Relaxed structures from a DFT study of As substituting for Si at the metastable form of the coincidence interface of tetragonal MoSi2(110) with O-terminated α-quartz SiO2(0001)

They can include metastable forms and reference structures, such as a clean host or a free molecule. Learned potentials proposed many of the starting structures, and made any amorphous part.

A periodic cell (AsMo47O84Si128), relaxed in r2SCAN with the first 48 atoms held:
260
Lattice="13.5521 0 0 6.7438 11.755 0 -0.3492 -0.0214 22.9423" pbc="T T T"
Si 16.511 5.204 0.283
Si 14.201 8.97 0.311
Si 11.928 5.315 0.405
Si 16.348 10.415 0.366
Si 7.39 2.471 0.475
Si 7.372 5.053 0.524
Si 7.349 10.39 0.49
Si 11.913 10.464 0.505
Si 9.685 6.475 0.552
Si 2.932 2.704 0.697
Mo 14.153 3.912 0.733
Mo 16.514 7.814 0.707
Mo 9.684 11.626 0.666
Mo 9.665 3.846 0.772
Si 14.214 6.468 0.814
Mo 7.365 7.794 0.77
Mo 11.899 7.837 0.845
Mo 18.674 11.575 0.752
Mo 14.141 11.664 0.805
Si 5.2 1.276 0.875
Si 9.543 1.252 0.949
Mo 5.162 3.832 0.851
Si 5.188 6.374 0.884
Si 9.77 9.127 0.893
Si 18.676 9.068 0.992
Si 13.552 1.611 1.136
Si 11.629 4.915 20.429
Si 16.412 6.561 20.674
Si 6.897 3.696 20.789
Si 12.889 10.057 20.752
Si 10.749 0.169 20.889
Si 2.037 1.526 20.91
O 11.441 3.391 20.943
Si 7.869 8.209 20.998
O 2.691 5.187 21.535
O 13.506 8.804 21.571
O 2.252 0.127 21.681
O 7.321 2.45 21.734
O 11.479 5.898 21.707
O 16.265 7.817 21.652
O 6.627 4.956 21.784
O 17.121 10.687 21.896
O 12.354 11.065 21.929
O 11.217 1.247 22.045
O 7.086 9.258 22.014
O 1.825 2.641 22.101
O 8.364 7.029 22.054
Si 11.406 2.902 22.54
Mo 1.794 1.877 2.918
Si 8.57 3.198 2.944
Si 10.799 4.494 2.888
Si 15.302 4.521 2.924
Si 15.346 7.139 2.946
Si 13.054 8.446 2.942
Si 8.545 11.029 2.917
Si 13.063 11.013 2.926
Si 17.54 11.028 2.915
Si 8.527 0.547 3.04
Si 4.023 0.555 2.973
Mo 6.284 1.883 3.047
Mo 10.826 1.866 3.027
Si 4.043 3.221 2.994
Si 13.041 3.299 2.957
Si 6.298 4.473 2.958
Mo 4.029 5.823 3.044
Mo 8.551 5.816 2.976
Mo 13.067 5.833 2.995
Si 6.306 7.107 3.004
Si 10.816 7.123 2.972
Si 8.508 8.401 2.961
Si 17.526 8.413 3.045
Mo 6.289 9.722 3.046
Mo 15.318 9.723 3.045
Si 13.062 0.466 3.095
Mo 10.781 9.737 3.05
Si 5.183 1.239 5.218
Si 0.664 1.252 5.238
Si 9.713 1.255 5.241
Si 2.886 2.538 5.218
Mo 14.194 3.839 5.23
Si 7.439 5.155 5.227
Si 11.935 5.16 5.24
Si 9.656 6.441 5.212
Si 5.142 6.45 5.234
Si 14.169 6.459 5.211
Si 5.16 9.071 5.248
Si 9.674 9.072 5.224
Si 14.192 9.085 5.22
Si 16.421 10.373 5.238
Mo 9.644 11.702 5.241
Si 7.43 2.546 5.266
Si 11.933 2.55 5.258
Mo 5.161 3.847 5.263
Mo 9.689 3.846 5.259
Si 2.893 5.159 5.252
Mo 7.414 7.756 5.262
Mo 11.93 7.761 5.256
Mo 16.436 7.769 5.282
Si 7.408 10.359 5.261
Si 11.923 10.371 5.255
Mo 14.177 11.687 5.276
Mo 18.693 11.687 5.274
Si 4.028 0.575 7.454
Si 8.558 0.604 7.478
Si 13.049 0.579 7.504
Mo 1.762 1.895 7.49
Mo 6.306 1.889 7.518
Mo 10.798 1.905 7.538
Si 4.038 3.211 7.488
Si 6.284 4.495 7.515
Si 15.319 4.493 7.527
Mo 4.013 5.818 7.498
Mo 8.552 5.796 7.527
Mo 13.065 5.792 7.518
Si 6.289 7.103 7.517
Si 10.809 7.112 7.472
Si 15.31 7.131 7.486
Si 8.537 8.404 7.508
Si 13.08 8.431 7.519
Si 17.576 8.419 7.515
Mo 6.279 9.697 7.486
Mo 10.785 9.717 7.487
Si 8.522 11.017 7.506
Si 13.038 11.035 7.521
Si 17.58 11.039 7.508
Si 8.577 3.207 7.577
Si 13.052 3.187 7.557
Si 10.807 4.478 7.583
Mo 15.28 9.73 7.556
Mo 5.118 3.858 9.636
Si 0.621 1.186 9.697
Si 5.088 1.256 9.678
Si 2.92 2.455 9.678
Si 9.7 6.471 9.732
Si 14.218 6.498 9.699
Mo 7.442 7.72 9.722
Mo 12.004 7.792 9.715
Mo 16.421 7.833 9.73
Si 16.421 10.422 9.679
Mo 9.594 11.656 9.683
Mo 14.095 11.693 9.739
Mo 18.73 11.67 9.651
Si 7.285 2.602 9.82
Mo 14.273 3.798 9.826
Si 7.445 5.13 9.775
Si 12.013 5.115 9.796
Si 2.968 5.239 9.795
Si 5.125 6.452 9.755
Si 9.711 9.042 9.758
Si 5.21 9.096 9.786
Si 7.36 10.306 9.76
Si 11.857 10.39 9.753
Mo 9.706 3.917 9.865
As 9.922 1.32 9.996
Mo 14.187 9.157 10.429
Mo 12.194 2.518 10.796
Si 6.697 0.591 11.937
Si 15.557 3.908 11.902
Si 8.902 11.307 11.932
O 9.767 3.819 11.964
Si 7.475 6.808 11.959
Si 16.635 8.68 11.953
Si 12.293 7.586 12.054
O 3.41 3.166 12.396
O 5.334 1.263 12.558
O 12.553 1.97 12.608
O 15.448 9.622 12.665
O 6.069 6.745 12.833
O 9.533 10.121 12.832
O 7.549 11.726 12.755
O 8.507 5.956 12.893
O 13.53 6.911 12.864
O 17.913 8.849 12.956
O 15.206 4.84 13.186
O 11.25 8.05 13.204
O 7.601 0.263 13.256
Si 9.226 4.526 13.288
Si 4.409 2.325 13.382
Si 13.352 0.949 13.587
Si 5.367 7.857 13.777
Si 14.266 5.935 13.923
Si 10.353 9.218 13.869
Si 15.102 10.717 13.861
O 5.431 3.316 14.139
O 8.103 3.624 14.096
O 10.466 4.85 14.297
O 12.281 0.073 14.436
O 3.433 1.499 14.378
O 6.566 8.737 14.415
O 14.323 1.756 14.611
O 11.372 10.215 14.625
O 16.447 11.206 14.574
O 13.118 5.177 14.749
O 15.275 6.851 14.797
O 9.262 8.477 14.785
O 14.057 9.988 14.845
O 4.429 7.116 14.853
Si 6.783 3.5 15.034
Si 2.186 1.747 15.399
Si 11.633 5.032 15.394
Si 17.761 11.632 15.427
Si 7.803 8.619 15.462
Si 12.641 10.148 15.628
Si 16.615 6.979 15.708
O 6.582 4.868 15.868
O 2.358 3.204 16.049
O 6.883 2.232 16.053
O 10.722 1.258 16.218
O 11.337 6.39 16.228
O 11.718 3.727 16.346
O 7.585 7.303 16.336
O 7.817 9.961 16.334
O 12.639 11.529 16.445
O 2.242 0.578 16.51
O 12.459 8.838 16.53
O 18.042 10.431 16.482
O 3.244 5.647 16.579
O 16.44 8.305 16.614
Si 7.164 5.891 16.97
Si 6.461 1.113 17.151
Si 11.171 2.47 17.199
Si 2.579 4.315 17.193
Si 11.884 7.512 17.253
Si 8.407 11.067 17.337
Si 17.252 9.414 17.478
O 8.505 5.238 17.589
O 14.684 4.711 17.792
O 7.804 0.689 17.962
O 9.879 2.987 18.03
O 5.992 6.207 18.034
O 5.271 1.659 18.107
O 13.146 6.915 18.053
O 12.347 1.922 18.179
O 10.634 7.983 18.177
O 9.599 10.443 18.238
O 7.149 11.537 18.219
O 3.604 3.74 18.283
O 16.157 10.277 18.313
O 4.803 8.637 18.384
Si 9.248 4.329 18.692
Si 14.066 5.823 18.801
Si 15.227 11.416 19.012
Si 13.133 0.845 19.101
Si 4.433 2.633 19.106
Si 5.446 7.309 19.09
Si 10.245 9.242 19.122
O 10.467 5.195 19.328
O 15.29 6.591 19.5
O 8.127 3.945 19.779
O 13.111 5.035 19.823
O 11.614 9.712 19.824
O 14.031 10.732 19.839
O 18.786 11.727 19.944
O 9.459 0.523 19.993
O 0.662 1.589 20.045
O 3.349 1.818 19.994
O 5.515 3.392 20.022
O 4.328 6.59 19.98
O 6.754 7.731 19.954
O 9.147 8.792 20.226

A periodic cell (AsMo47O84Si128), relaxed in r2SCAN with the first 48 atoms held:
260
Lattice="13.5521 0 0 6.7438 11.755 0 -0.3492 -0.0214 22.9423" pbc="T T T"
Si 16.511 5.204 0.283
Si 14.201 8.97 0.311
Si 11.928 5.315 0.405
Si 16.348 10.415 0.366
Si 7.39 2.471 0.475
Si 7.372 5.053 0.524
Si 7.349 10.39 0.49
Si 11.913 10.464 0.505
Si 9.685 6.475 0.552
Si 2.932 2.704 0.697
Mo 14.153 3.912 0.733
Mo 16.514 7.814 0.707
Mo 9.684 11.626 0.666
Mo 9.665 3.846 0.772
Si 14.214 6.468 0.814
Mo 7.365 7.794 0.77
Mo 11.899 7.837 0.845
Mo 18.674 11.575 0.752
Mo 14.141 11.664 0.805
Si 5.2 1.276 0.875
Si 9.543 1.252 0.949
Mo 5.162 3.832 0.851
Si 5.188 6.374 0.884
Si 9.77 9.127 0.893
Si 18.676 9.068 0.992
Si 13.552 1.611 1.136
Si 11.629 4.915 20.429
Si 16.412 6.561 20.674
Si 6.897 3.696 20.789
Si 12.889 10.057 20.752
Si 10.749 0.169 20.889
Si 2.037 1.526 20.91
O 11.441 3.391 20.943
Si 7.869 8.209 20.998
O 2.691 5.187 21.535
O 13.506 8.804 21.571
O 2.252 0.127 21.681
O 7.321 2.45 21.734
O 11.479 5.898 21.707
O 16.265 7.817 21.652
O 6.627 4.956 21.784
O 17.121 10.687 21.896
O 12.354 11.065 21.929
O 11.217 1.247 22.045
O 7.086 9.258 22.014
O 1.825 2.641 22.101
O 8.364 7.029 22.054
Si 11.406 2.902 22.54
Mo 1.792 1.88 2.916
Si 8.567 3.2 2.94
Si 10.798 4.498 2.889
Si 15.301 4.523 2.927
Si 15.343 7.14 2.95
Si 13.052 8.448 2.943
Si 8.544 11.031 2.919
Si 13.061 11.016 2.933
Si 17.54 11.029 2.918
Si 8.525 0.548 3.036
Si 4.021 0.558 2.973
Mo 6.28 1.887 3.04
Mo 10.826 1.869 3.017
Si 4.04 3.223 2.995
Si 13.04 3.302 2.958
Si 6.295 4.476 2.957
Mo 4.027 5.824 3.04
Mo 8.549 5.821 2.968
Mo 13.064 5.837 2.994
Si 6.303 7.109 3.005
Si 10.814 7.126 2.975
Si 8.507 8.404 2.962
Si 17.524 8.415 3.044
Mo 6.288 9.723 3.041
Mo 10.78 9.738 3.049
Mo 15.317 9.724 3.038
Si 13.064 0.467 3.095
Si 5.177 1.242 5.216
Si 0.661 1.254 5.242
Si 9.706 1.257 5.235
Si 2.882 2.543 5.224
Mo 14.191 3.845 5.229
Mo 9.682 3.855 5.241
Si 7.433 5.16 5.221
Si 11.934 5.165 5.248
Si 9.654 6.446 5.212
Si 5.138 6.455 5.234
Si 14.166 6.463 5.223
Si 5.154 9.078 5.248
Si 9.669 9.076 5.225
Si 14.186 9.087 5.219
Si 16.419 10.376 5.248
Mo 9.64 11.705 5.236
Si 7.425 2.548 5.256
Si 11.93 2.554 5.251
Mo 5.157 3.851 5.258
Si 2.889 5.163 5.255
Mo 7.409 7.759 5.257
Mo 11.928 7.762 5.258
Mo 16.435 7.763 5.273
Si 7.405 10.364 5.263
Si 11.919 10.374 5.257
Mo 14.166 11.697 5.259
Mo 18.693 11.69 5.262
Si 4.024 0.576 7.458
Si 8.556 0.597 7.49
Si 13.04 0.592 7.514
Mo 1.764 1.898 7.489
Mo 6.299 1.892 7.511
Mo 10.796 1.916 7.493
Si 4.04 3.215 7.491
Si 8.568 3.211 7.542
Si 6.278 4.501 7.508
Mo 4.016 5.827 7.499
Mo 8.544 5.797 7.51
Mo 13.057 5.786 7.543
Si 6.282 7.11 7.518
Si 10.804 7.108 7.472
Si 15.316 7.159 7.478
Si 8.532 8.407 7.511
Si 17.574 8.434 7.517
Mo 6.274 9.705 7.481
Mo 10.777 9.726 7.481
Mo 15.312 9.749 7.486
Si 8.51 11.026 7.508
Si 13.05 11.035 7.515
Si 17.569 11.056 7.507
Si 13.054 3.19 7.559
Si 10.802 4.471 7.573
Si 15.315 4.5 7.557
Si 13.073 8.452 7.567
Mo 5.136 3.858 9.643
Mo 11.941 -0.005 9.681
Si 0.608 1.266 9.713
Si 5.093 1.256 9.679
Si 2.924 2.46 9.682
Si 9.655 6.493 9.716
Si 14.272 6.593 9.662
Mo 7.422 7.723 9.725
Mo 11.974 7.761 9.686
Mo 16.42 7.878 9.739
Si 11.842 10.369 9.738
Si 16.367 10.47 9.691
Mo 9.574 11.658 9.681
Mo 14.085 11.704 9.748
Si 9.74 1.298 9.758
Si 7.354 2.581 9.785
Mo 14.315 3.83 9.824
Mo 9.698 3.866 9.842
Si 7.437 5.119 9.755
Si 2.961 5.241 9.792
Si 5.107 6.471 9.769
Si 9.7 9.042 9.772
Si 5.193 9.142 9.795
Si 7.329 10.327 9.758
As 12.072 5.112 9.985
Mo 14.105 9.171 10.606
Mo 11.964 2.325 10.8
Si 15.561 3.889 11.922
Si 8.869 11.328 11.933
Si 6.68 0.512 11.964
O 9.819 3.758 11.959
Si 7.492 6.794 11.961
Si 16.675 8.706 11.957
Si 12.525 7.909 12.116
O 3.445 3.169 12.375
O 5.321 1.22 12.557
O 12.465 1.946 12.634
O 15.505 9.645 12.687
O 7.506 11.737 12.736
O 8.541 5.909 12.843
O 6.105 6.721 12.865
O 13.521 6.843 12.861
O 9.531 10.194 12.868
O 17.952 8.829 12.96
O 15.215 4.799 13.219
O 11.32 8.174 13.185
O 7.597 0.252 13.286
Si 9.265 4.49 13.27
Si 4.417 2.309 13.375
Si 13.309 0.942 13.588
Si 5.396 7.842 13.793
Si 14.272 5.916 13.931
Si 10.372 9.275 13.876
Si 15.103 10.707 13.89
O 5.459 3.284 14.125
O 8.128 3.608 14.086
O 10.492 4.831 14.288
O 3.414 1.512 14.366
O 6.588 8.735 14.423
O 12.276 0.047 14.464
O 14.302 1.757 14.592
O 16.43 11.201 14.629
O 11.344 10.276 14.69
O 13.148 5.168 14.802
O 15.295 6.847 14.784
O 9.284 8.476 14.753
O 14.041 9.962 14.844
O 4.45 7.114 14.871
Si 6.807 3.486 15.024
Si 2.162 1.749 15.386
Si 11.645 5.026 15.398
Si 7.836 8.606 15.455
Si 17.758 11.623 15.458
Si 12.64 10.15 15.649
Si 16.623 6.973 15.708
O 6.594 4.857 15.854
O 6.903 2.228 16.055
O 2.335 3.198 16.05
O 10.723 1.255 16.238
O 11.325 6.385 16.227
O 7.621 7.279 16.314
O 7.846 9.934 16.348
O 11.711 3.728 16.362
O 2.224 0.574 16.492
O 12.455 8.829 16.534
O 18.048 10.426 16.512
O 12.681 11.52 16.48
O 3.244 5.637 16.577
O 16.444 8.296 16.62
Si 7.174 5.881 16.957
Si 6.482 1.12 17.164
Si 11.174 2.469 17.212
Si 2.572 4.309 17.191
Si 11.873 7.505 17.253
Si 8.413 11.064 17.336
Si 17.248 9.404 17.493
O 8.505 5.22 17.587
O 14.684 4.711 17.802
O 7.824 0.71 17.98
O 6.001 6.215 18.018
O 5.283 1.664 18.111
O 9.886 2.978 18.053
O 13.133 6.907 18.058
O 12.356 1.921 18.185
O 10.624 7.986 18.175
O 9.611 10.46 18.246
O 7.151 11.528 18.218
O 3.602 3.73 18.276
O 16.149 10.268 18.323
O 4.798 8.63 18.402
Si 9.251 4.324 18.697
Si 14.063 5.824 18.805
Si 15.229 11.417 19.018
Si 13.137 0.837 19.101
Si 4.435 2.632 19.105
Si 5.448 7.299 19.09
Si 10.245 9.247 19.121
O 10.468 5.198 19.33
O 15.286 6.597 19.505
O 8.13 3.949 19.787
O 13.114 5.034 19.832
O 11.614 9.705 19.828
O 14.027 10.737 19.84
O 18.787 11.723 19.946
O 9.459 0.524 20
O 0.664 1.583 20.046
O 3.352 1.818 19.997
O 5.513 3.396 20.022
O 4.329 6.576 19.977
O 6.753 7.719 19.96
O 9.142 8.798 20.224

A periodic cell (AsMo47O84Si128), relaxed in r2SCAN with the first 48 atoms held:
260
Lattice="13.5521 0 0 6.7438 11.755 0 -0.3492 -0.0214 22.9423" pbc="T T T"
Si 16.511 5.204 0.283
Si 14.201 8.97 0.311
Si 11.928 5.315 0.405
Si 16.348 10.415 0.366
Si 7.39 2.471 0.475
Si 7.372 5.053 0.524
Si 7.349 10.39 0.49
Si 11.913 10.464 0.505
Si 9.685 6.475 0.552
Si 2.932 2.704 0.697
Mo 14.153 3.912 0.733
Mo 16.514 7.814 0.707
Mo 9.684 11.626 0.666
Mo 9.665 3.846 0.772
Si 14.214 6.468 0.814
Mo 7.365 7.794 0.77
Mo 11.899 7.837 0.845
Mo 18.674 11.575 0.752
Mo 14.141 11.664 0.805
Si 5.2 1.276 0.875
Si 9.543 1.252 0.949
Mo 5.162 3.832 0.851
Si 5.188 6.374 0.884
Si 9.77 9.127 0.893
Si 18.676 9.068 0.992
Si 13.552 1.611 1.136
Si 11.629 4.915 20.429
Si 16.412 6.561 20.674
Si 6.897 3.696 20.789
Si 12.889 10.057 20.752
Si 10.749 0.169 20.889
Si 2.037 1.526 20.91
O 11.441 3.391 20.943
Si 7.869 8.209 20.998
O 2.691 5.187 21.535
O 13.506 8.804 21.571
O 2.252 0.127 21.681
O 7.321 2.45 21.734
O 11.479 5.898 21.707
O 16.265 7.817 21.652
O 6.627 4.956 21.784
O 17.121 10.687 21.896
O 12.354 11.065 21.929
O 11.217 1.247 22.045
O 7.086 9.258 22.014
O 1.825 2.641 22.101
O 8.364 7.029 22.054
Si 11.406 2.902 22.54
Mo 1.79 1.881 2.918
Si 8.562 3.201 2.94
Si 10.793 4.499 2.888
Si 15.301 4.525 2.93
Si 15.343 7.141 2.949
Si 13.05 8.45 2.945
Si 8.541 11.032 2.919
Si 13.059 11.016 2.93
Si 17.536 11.029 2.916
Si 8.521 0.548 3.036
Si 4.019 0.559 2.974
Mo 6.277 1.888 3.047
Mo 10.821 1.868 3.017
Si 4.038 3.226 3
Si 13.039 3.303 2.955
Si 6.29 4.477 2.965
Mo 8.542 5.821 2.974
Mo 13.063 5.837 2.991
Si 6.299 7.109 3.012
Si 10.809 7.127 2.971
Si 8.502 8.405 2.965
Si 17.523 8.414 3.05
Mo 6.284 9.722 3.047
Mo 10.776 9.741 3.05
Mo 15.315 9.722 3.045
Si 13.059 0.467 3.095
Mo 4.025 5.827 3.053
Si 5.174 1.246 5.221
Si 0.654 1.257 5.239
Si 9.699 1.257 5.228
Si 2.879 2.545 5.23
Si 11.925 2.557 5.242
Mo 14.188 3.847 5.23
Mo 9.674 3.857 5.24
Si 7.426 5.162 5.236
Si 11.924 5.167 5.231
Si 9.645 6.449 5.213
Si 14.161 6.465 5.214
Mo 11.919 7.768 5.247
Si 9.662 9.078 5.228
Si 14.186 9.089 5.225
Si 16.414 10.376 5.239
Mo 9.637 11.706 5.238
Si 7.418 2.551 5.26
Mo 5.147 3.859 5.278
Si 2.887 5.163 5.272
Si 5.132 6.453 5.26
Mo 7.402 7.761 5.272
Mo 16.432 7.766 5.295
Si 5.149 9.078 5.257
Si 7.4 10.366 5.265
Si 11.915 10.377 5.254
Mo 14.169 11.689 5.268
Mo 18.683 11.688 5.264
Si 4.014 0.582 7.458
Si 8.552 0.615 7.482
Si 13.031 0.599 7.508
Mo 1.748 1.896 7.482
Mo 6.292 1.895 7.509
Mo 10.786 1.912 7.476
Si 4.03 3.212 7.52
Si 8.563 3.209 7.544
Mo 8.539 5.801 7.53
Mo 13.042 5.81 7.497
Si 10.796 7.117 7.467
Si 15.29 7.141 7.493
Si 8.524 8.415 7.521
Si 13.067 8.441 7.512
Si 17.57 8.434 7.528
Mo 6.262 9.719 7.487
Mo 10.776 9.724 7.485
Si 8.504 11.032 7.508
Si 13.027 11.04 7.516
Si 17.561 11.061 7.518
Si 13.031 3.195 7.55
Si 6.277 4.5 7.552
Si 10.797 4.483 7.558
Si 15.294 4.492 7.564
Mo 4.016 5.828 7.573
Si 6.282 7.115 7.553
Mo 15.27 9.738 7.56
Mo 11.937 0.005 9.674
Si 5.082 1.257 9.674
Si 14.122 1.253 9.714
Si 2.86 2.445 9.69
Mo 5.113 3.816 9.694
Si 9.706 6.461 9.721
Si 14.177 6.479 9.697
Mo 7.447 7.75 9.745
Mo 11.99 7.803 9.71
Mo 16.38 7.864 9.738
Si 11.835 10.396 9.749
Si 16.388 10.5 9.709
Mo 9.573 11.665 9.681
Mo 14.094 11.71 9.726
Si 9.77 1.302 9.755
Si 7.343 2.575 9.783
Mo 14.2 3.807 9.775
Mo 9.726 3.859 9.813
Si 7.506 5.093 9.815
Si 12.008 5.094 9.785
Si 16.373 5.237 9.827
Si 9.693 9.05 9.77
Si 5.194 9.203 9.796
Si 7.349 10.344 9.754
As 5.062 6.457 9.99
Mo 14.175 9.15 10.413
Mo 11.947 2.505 10.827
Si 2.205 4.05 11.796
Si 6.716 0.558 11.944
Si 8.881 11.332 11.935
O 9.984 3.667 11.967
Si 7.584 6.72 11.952
Si 16.649 8.685 11.958
Si 12.301 7.576 12.053
O 3.592 3.254 12.324
O 5.359 1.229 12.567
O 12.456 1.97 12.636
O 0.776 0.012 12.728
O 15.508 9.634 12.707
O 8.662 5.838 12.804
O 6.226 6.69 12.905
O 13.517 6.873 12.868
O 17.959 8.744 12.922
O 9.527 10.173 12.86
O 15.254 4.826 13.145
O 11.271 8.098 13.187
O 7.643 0.264 13.254
Si 9.374 4.421 13.254
Si 4.471 2.351 13.358
Si 13.318 0.977 13.577
Si 5.435 7.803 13.776
Si 14.322 5.912 13.898
Si 10.353 9.24 13.867
Si 15.129 10.724 13.89
O 5.531 3.289 14.129
O 8.211 3.571 14.074
O 3.422 1.577 14.324
O 10.581 4.801 14.281
O 12.294 0.061 14.45
O 6.569 8.754 14.428
O 14.307 1.776 14.595
O 16.454 11.211 14.633
O 15.34 6.859 14.736
O 11.358 10.224 14.657
O 13.215 5.161 14.789
O 9.261 8.46 14.751
O 14.051 9.995 14.838
O 4.494 7.06 14.85
Si 6.882 3.492 15.017
Si 2.18 1.784 15.364
Si 11.716 5.032 15.403
Si 7.818 8.636 15.458
Si 17.784 11.65 15.453
Si 12.646 10.166 15.635
Si 16.657 6.978 15.681
O 6.679 4.883 15.819
O 2.347 3.232 16.034
O 6.955 2.252 16.073
O 10.752 1.295 16.213
O 11.384 6.413 16.192
O 7.861 9.989 16.308
O 11.767 3.759 16.397
O 7.597 7.336 16.357
O 12.654 11.562 16.426
O 2.263 0.608 16.476
O 18.071 10.47 16.53
O 3.239 5.665 16.59
O 16.49 8.326 16.558
O 12.486 8.865 16.555
Si 7.19 5.905 16.958
Si 6.49 1.129 17.151
Si 11.19 2.492 17.213
Si 2.577 4.326 17.191
Si 11.896 7.528 17.246
Si 8.431 11.101 17.316
Si 17.271 9.415 17.475
O 8.524 5.266 17.6
O 14.686 4.715 17.803
O 7.821 0.676 17.961
O 9.883 3.001 18.028
O 5.999 6.194 18.015
O 5.296 1.677 18.104
O 13.141 6.92 18.065
O 12.344 1.93 18.206
O 10.631 7.997 18.154
O 9.612 10.469 18.234
O 7.166 11.562 18.197
O 3.607 3.737 18.27
O 16.155 10.248 18.317
O 4.81 8.621 18.38
Si 9.25 4.338 18.695
Si 14.064 5.827 18.807
Si 15.234 11.399 19.01
Si 13.138 0.841 19.103
Si 4.437 2.635 19.101
Si 5.452 7.291 19.082
Si 10.243 9.252 19.11
O 10.467 5.203 19.335
O 15.286 6.599 19.506
O 8.124 3.946 19.775
O 13.113 5.035 19.829
O 11.611 9.708 19.826
O 14.033 10.728 19.841
O 18.792 11.719 19.948
O 9.464 0.514 19.987
O 3.348 1.819 19.987
O 5.509 3.395 20.029
O 4.327 6.579 19.972
O 6.754 7.713 19.958
O 0.66 1.584 20.055
O 9.138 8.797 20.21
